{"compound": "Fe3CoMn2", "space_group": "C2/m", "system": "+0.8% biaxial strain in the (001) plane", "method": "MEAM (force field)", "volume [A^3/atom]": 11.9}
{"compound": "TaW₃Cu₂", "space_group": "Cmmm, No. 65", "system": "-1.5% axial strain in the [010] direction", "method": "PET-MAD-S 1.6 (machine-learned potential)", "energy relative to the unstrained structure [meV atom⁻¹]": 2.720, "tension-positive uniaxial stress [GPa]": -3.800}
{"compound": "SrPbSCl₂", "space_group": "P2/m, No. 10", "method": "SOGGA11-X", "theoretical band gap Eg [eV]": 4.52}
{"compound": "ScHf₂VC₄", "space_group": "P2/m, No. 10", "system": "(010) in-plane biaxial strain of -3%", "method": "DFT-r2SCAN", "remark": "doubtful", "energy relative to the unstrained structure [meV atom⁻¹]": 37.30}
{"compound": "Cs₂WOBr₅", "space_group": "I4mm, No. 107", "method": "r²SCAN+rVV10", "remark": "doubtful: it includes the strain energy of another functional's geometry", "heat of formation [eV atom⁻¹]": -1.68}
{"compound": "Ta₂V₃Rh", "space_group": "R3̄m, No. 166", "method": "OFR2", "electronic DOS in a window of about ±0.2 eV centered on the Fermi energy [states/eV per atom]": 1.079}
{"compound": "Mg₂Ru₃O₈", "space_group": "C2/m, No. 12", "method": "MACE-MPA-0 (machine-learned potential)", "volume [A^3/atom]": 11.5}
{"compound": "Zr₂NbGe₂", "space_group": "P4/mbm, No. 127", "method": "DFT-PBEsol", "remark": "without LO-TO splitting", "top zone-centre optical mode [1/cm]": 288}